Simulation summary

At the r2SCAN+rVV10 level, a single Ni adatom at a close-packed step of Ag(100) (remark: this method missed its lab check on metal adatoms; the adatom is metastable, as it's lower once it enters or rearranges the surface; functionals disagree on its spin) shows an adsorption energy at the step's foot, from the free atom (negative if bound) of -3.281 eV.
At the PBE0-D3(BJ)//ωB97X-D3(BJ) level, the gas-phase dissociative electron attachment e⁻ + WCl5(NiPr2) → WCl4(NiPr2) + Cl⁻ (remark: not checked against measurements) shows a thermochemical threshold energy at 0 K of -1.63 eV.
According to rev-vdW-DF2, the band of the O-H stretch of OH bonded to two Hf (one mode per cell) at the reacting site before the step O-H* + O-MoO2Cl* → (O)2MoO2* + HCl (earlier: MoO2Cl2 binds at O-H and loses Cl as HCl) on OH-terminated monoclinic HfO2(001) (7.6 bridging OH nm⁻²) (1.1 nm² surface cell) (remark: such values missed their lab check in r2SCAN+rVV10) has a harmonic wavenumber of 3709 cm-1.
At the HSE06 ΔSCF on r2SCAN+rVV10 geometries level, a surface Si atom (bonded to Si and 2 Ge, and to Si of the adsorbate; 0.1 Å below the adsorbate-free surface's top heavy atom) beside the adsorbed product of the step Si-H* + Si2Cl6 → Si-Si(SiCl3)Cl2* + HCl (SiCl3 = trichlorosilyl) on Si0.5Ge0.5(100)-(2×1), with one H on each dimer atom (coverage 0.82 per nm²) (remark: its lab check passed, but had no case like this; one random arrangement of the alloy; the product may have lower forms) shows a core-level Si 2p3/2 binding energy (from the vacuum level of the adsorbate-free surface, calibrated to one measured line) of 104.17 eV and a core-level Si 2p3/2 binding-energy shift (relative to the substrate's own line) of 0.17 eV.
At the RPBE//rev-vdW-DF2 level, the splitting of surface-bound MoO2Br2 into adsorbed MoOBr2 and one oxygen adatom on the silicon-terminated (112) face of tetragonal MoSi2 precovered with 5.6 iodine atoms per square nanometer (supercell area of 1.24 nm²) (remark: the barrier may be too high, as the path starts above the reactants' lowest state; the surface itself rearranges; the layer rearranges into a higher form than its reference, and a lower one may exist; the search may have missed a lower arrangement of the layer) shows an energy of the transition state relative to the gas-phase reactant of 1.75 eV and an energy of the transition state less that on the clean surface, both relative to the gas of 2.78 eV.
At the r2SCAN meta-GGA level, the complex formed by an interstitial F atom and the C self-interstitial (F_i–C_i) in 4H-silicon carbide (4H phase, in the -3 charge state) shows a Bader charge of C (one atom 3.6 Å from the defect's centre) of -2.71 e, a Bader charge of C (one atom 3.7 Å from the defect's centre) of -2.74 e and a Bader charge of C (one atom 4.1 Å from the defect's centre) of -2.74 e.
At the PBEsol on HSE06 geometries level, the complex formed by a Ga-site vacancy and O on the P site (V_Ga–O_P) in cubic gallium phosphide (charge -1, spin 1/2, about C1 symmetry, nucleus: P with 4 Ga at 2.36 to 2.41 Å, 7.44 Å from the atom with the most spin) (remark: the isotropic part lacks core polarization; in a test radical the isotropic part was over 25% off the all-electron value) shows an isotropic ³¹P hyperfine coupling a of 27.9 MHz and an axial ³¹P hyperfine coupling b (A∥ = a + 2b) of 13.9 MHz.
At the r2SCAN meta-GGA level, Ta on Zr's site next to interstitial H in monoclinic ZrO2 in P21/c (charge 0, atom: Zr with 7 O at 2.05 to 2.31 Å and 1 H at 2.34 Å, 2.3 Å from the defect) shows a Bader charge of Zr (ground state) of 2.65 e and a change in the Bader charge of Zr (from the perfect crystal) of -0.01 e.
At the r2SCAN+rVV10//rev-vdW-DF2 level, the reaction Al(N(CH3)2)I2* → AlI2* + N(CH3)2* on Al/Cu-terminated η2-CuAl(001) (axes b < c < a) (remark: the same calculation in rev-vdW-DF2 missed its lab check; the saddle has no imaginary mode on a rigid slab) shows an activation barrier from the adsorbed reactant of 1.17 eV and an energy of the transition state relative to the gas-phase reactant of -1.81 eV.
According to r2SCAN meta-GGA, a Zn atom (bonded to 4 O; 2.35 Å from the defect) at interstitial H (charge -1; as a hydroxyl; nearest metals Zn at 2.3 Å, Zn at 2.4 Å, Zn at 2.5 Å, In at 2.9 Å and Zn at 2.9 Å) in amorphous In-Ga-Zn oxide (In:Ga:Zn = 5:1:6) (remark: such values missed their lab check; a learned potential made the glass; it may ionize in a larger cell; metals trap two of the electrons, and in HSE06 such forms are almost never as stable as charge +1; includes a lasting rearrangement of the glass) has a quadrupole coupling C_Q of ⁶⁷Zn of 29.1 MHz and a field-gradient asymmetry η of 0.61.
At the DFT-LDA level, polar orthorhombic (Pca21) HfO2 with Y on 12.5% of the cation sites and compensating vacancies on 3.12% of the O sites (clamped to the polar phase's (001) plane at -2% biaxial strain, in its own lowest orientation, one quasi-random Hf28Y4O62 cell) (remark: not checked against measurements) shows a shortest edge of the pseudocubic cell of 4.916 Å, a middle edge of the pseudocubic cell of 5.084 Å and a longest edge of the pseudocubic cell of 5.229 Å.
At the B3LYP-D4/C-PCM level, the second transition structure for H2O2 oxidation of the Zn-S bond in water, Zn(OH)(H2O)2-SH cluster representing ZnS (3 further explicit waters, etchant at 1 mol/L, multistep oxidation; at this point: Zn-O forms, S-O forms, Zn-S breaks, O-O breaks and H transfer) shows a Zn-S distance (bond to the leaving group) of 2.432 Å, a magnitude of the imaginary frequency of 444 cm-1, a Zn-O distance (forming bond) of 2.160 Å and an angle between the forming bond and the bond to the leaving group of 145 degrees.
According to HSE06 ΔSCF on r2SCAN+rVV10 geometries, an O atom (bonded to C and Ti; one of 4 alike) of intact adsorbed Ti(OMe)4 on Si(100)(2×1) with 0.5 ML OH and 0.5 ML H paired on each dimer, with OH confined to one side of the row (coverage 0.85 × 10¹⁴ cm⁻²) (remark: its lab check passed, but had no case like this; the surface is metastable, as it has a lower form; at best metastable, as a reacted form is lower) has a core-level O 1s binding energy (from the vacuum level of the adsorbate-free surface, calibrated to one measured line) of 535.68 eV.
According to ωB97M-V/SMD//B3LYP-D4, the third transition state in the aqueous cleavage of the Ge-N bond of Ge(OH)3-NHGeH3 (a cluster model of germanium oxynitride) by H2O2 (keeping its O-O bond) (3 further explicit waters, etchant at 1 mol/L, associative path; at this point: Ge-O breaks) has a Ge-N Wiberg bond order (bond to the leaving group) of 0.53, an intrinsic atomic orbital charge on the central Ge of 1.67 e and an intrinsic atomic orbital charge on the leaving N of -0.84 e.
At the PBEsol on HSE06 geometries level, the complex formed by an O-site vacancy and an O-site vacancy (V_O–V_O) in theta-alumina (charge -1, spin 1/2, on the O site with 3 Al at a mean 1.83 Å and the O site with 3 Al at a mean 1.79 Å, about C1 symmetry, nucleus: Al with 3 O at 1.81 to 1.91 Å, 2.93 Å from the atom with the most spin) shows a quadrupole coupling eQVzz/h of ²⁷Al of -10.4 MHz and a net spin on the atom (in its Voronoi cell) of 0.134 electrons.
According to HSE06 hybrid DFT, P on Si's site with added H near the interface of nitrided SiO2 on the polar faces of 4H-SiC (5.8 Å inside 4H-SiC at interface 1 with nitrided SiO2 (Si face, (0001))) (remark: one site in one model; a metastable level; this method missed its lab check) has a transition level above valence band of 4H-SiC (+1/0) of 1.11 eV.
At the ωB97M-V/SMD//B3LYP-D4 with 12 explicit outer waters level, [TeO2(HO2)2(OH)2]²⁻(aq) (octahedral, singlet, ligand bound by 2 O, protonated at O ×2; ligand, in any protonation state: peroxide) shows a total intrinsic atomic orbital charge on the outer waters of -0.50 e.
According to LAK ΔSCF on r2SCAN geometries, an O atom (neighbours In at 2.10 Å (which has 5 O), In at 2.13 Å (5 O), In at 2.20 Å (5 O); 2.62 Å from the defect) at an O vacancy holding one H (charge +1; as H on metal; the missing O was bonded to 4 In; nearest metals In at 2.1 Å, In at 2.2 Å, In at 2.4 Å, In at 2.8 Å and Zn at 3.7 Å) in amorphous In-Zn oxide (In:Zn = 2:1) (remark: not checked against measurements; a learned potential made the glass; the structure isn't a minimum in HSE06; without the cell's charged background, about 0.2 eV higher per unit of positive charge) has a core-level O 1s binding-energy shift (relative to its element's mean in the defect-free film) of 0.34 eV.
At the ωB97M-V//ωB97X-D3(BJ) level, gaseous Ru(PF3)5 (name: pentakis(trifluorophosphine)ruthenium) (remark: not checked against measurements) shows a vertical ionization energy of 9.09 eV, an adiabatic ionization energy of 7.77 eV, an adiabatic electron affinity of 1.29 eV and an anion vertical detachment energy of 2.94 eV.
At the r2SCAN meta-GGA level, an O atom (bonded to 1 In and 3 Zn; 2.95 Å from the defect) at interstitial H (charge -1; as H on metal; nearest metals Zn at 1.7 Å, Zn at 1.7 Å, Zn at 2.5 Å, Zn at 2.7 Å and In at 3.0 Å) in amorphous In-Ga-Zn-O (In:Ga:Zn = 2:1:3) (remark: not checked against measurements; a learned potential made the glass; usually not the lowest form at this charge; includes a lasting rearrangement of the glass; without the cell's charged background, about 0.2 eV higher per unit of positive charge; with the core hole its sign may differ) shows an initial-state O 1s binding-energy shift (relative to its element's mean in the defect-free film) of 0.75 eV and an initial-state O 1s binding-energy shift (relative to the same atom without the defect) of 0.28 eV.
According to ωB97M-V/SMD//B3LYP-D4 with 12 explicit outer waters plus a DLPNO-CCSD(T) correction found without them, the formation of [In(CN)(H2O)5]²⁺ from [In(H2O)6]³⁺ and CN⁻ in aqueous solution with release of H2O (ligand, in any protonation state: cyanide) (remark: the same calculation in ωB97M-V/SMD missed its lab check; the method's mean absolute error on like measurements is 2.3 log units) has a log10 of the binding constant at 25 °C of 10.4.
According to ωB97M-V with measured sublimation enthalpies, the reaction Ir(C2H4)2Cp(g) + 11/8 O2(g) → Ir(s) + 3/4 CpH(g) + 2 C2H4(g) + 5/4 CO2(g) + 1/4 H2O(g) (remark: this method missed its lab check) has a reaction enthalpy at 298 K of -5.86 eV.
According to r2SCAN+rVV10, the band of the rock of CH3 bonded to Si (mixed with the antisymmetric Si-C stretch of CH3 bonded to Si; the 3rd highest in wavenumber of 3 such; 2 modes per cell) at the reacting site after the step SiMe3(NMe2) → SiMe3* + NMe2* on clean β-Ga2O3(010) slab (1.4 nm² surface cell) (remark: such values missed their lab check in r2SCAN+rVV10; the product may have lower forms) has a harmonic wavenumber (intensity-weighted mean) of 677 cm-1 and a harmonic wavenumber with D in place of H of 522 cm-1.
According to r2SCAN with half a core hole, a hydroxyl's O at interstitial H (charge +1) in amorphous ternary oxide containing indium and zinc in a mole ratio of 1 to 3 (remark: such values missed their lab check; a learned potential made the glass; some sites include a lasting rearrangement of the glass) has a shift of the centroid of the O K-edge absorption (relative to the same atom without the defect, mean over the 8 sites where it's bonded to 1 In and 2 Zn) of 1.32 eV and a shift of the centroid of the O K-edge absorption (relative to the same atom without the defect, mean over the 12 sites where it's bonded to 3 Zn) of 1.35 eV.